MgVO4H2 (P2/c) by r²SCAN+D3 -> theoretical direct band gap 0.37 eV